First-principles data

## BaSrSc2Te6 [Cm]
DFT (PBEsol) results
heat of formation: -1.21 eV per atom

## Al2S2Te [I41md]
DFT (LDA) results
heat of formation: -0.93 eV per atom